DFT results

ScTi3Cl8 (P2) was studied in r2SCAN+U+rVV10, where its magnetization M equals 0.0 μ_B/atom.

RbDySe2 (R-3m) was studied in DFT-r2SCAN (remark: 4f moments left out), where its magnetization M equals 0.0 μ_B/atom.

Within r2SCAN+D4, PH4Cl3 (P-1) is found to have a magnetization M of 0.0 μ_B/atom.

Ce2BiN2 (I4/mmm) was studied in DFT-r2SCAN, where its magnetization M equals 0.0 μ_B/atom.

Mg(BF4)(HF2) (Cmme) was studied in r2SCAN+rVV10, where its magnetization M equals 0.0 μ_B/atom.

Within r2SCAN+rVV10, NeTl2Ca3O4 (P-3m1) is found to have a magnetization M of 0.0 μ_B/atom.

Within DFT-r2SCAN, Ba2WCu2P4 (P42/nnm) is found to have a magnetization M of 0.0 μ_B/atom.

KNa3Si4 (Cc) was studied in DFT-r2SCAN, where its magnetization M equals 0.0 μ_B/atom.

Within DFT-r2SCAN, Sr2ZnF6 (Cmce) is found to have a magnetization M of 0.0 μ_B/atom.

Within DFT-r2SCAN, LuScAs2 (R-3m) is found to have a magnetization M of 0.0 μ_B/atom.

LuSbF6 (Cm) was studied in PBE0, where its magnetization M equals 0.0 μ_B/atom.

Within DFT-r2SCAN, K2MgBeF6 (Fm-3m) is found to have a magnetization M of 0.0 μ_B/atom.

Na3LiGe2O6 (P2_1) was studied in DFT-r2SCAN, where its magnetization M equals 0.0 μ_B/atom.

Within r2SCAN+D4, LuIr2Te4I3 (P-1) is found to have a magnetization M of 0.0 μ_B/atom.

K7Au2O3I3 (Amm2) was studied in DFT-r2SCAN, where its magnetization M equals 0.0 μ_B/atom.

Within DFT-r2SCAN, Pd4BiSb12 (Im-3) is found to have a magnetization M of 0.0 μ_B/atom.

KNi5As3 (Cmcm) was studied in DFT-r2SCAN, where its magnetization M equals 0.0 μ_B/atom.

2H-LaBr2 was studied in r2SCAN+rVV10, where its magnetization M equals 0.0 μ_B/atom.

Ba4NI4Br (I222) was studied in r2SCAN+rVV10, where its magnetization M equals 0.0 μ_B/atom.

Within r2SCAN+U, Cs2NiCoO4 (C2) is found to have a magnetization M of 0.4 μ_B/atom.

Within r2SCAN+rVV10, Cs2KScBr6 (Fm-3m) is found to have a magnetization M of 0.0 μ_B/atom.

Within DFT-HSE06, K2HgSnTe4 (I-42m) is found to have a magnetization M of 0.0 μ_B/atom.

ThCoRuB2 (C2/c) was studied in DFT-r2SCAN, where its magnetization M equals 0.0 μ_B/atom.

CrAsS4 (C2/m) was studied in DFT-PBE, where its magnetization M equals 0.0 μ_B/atom.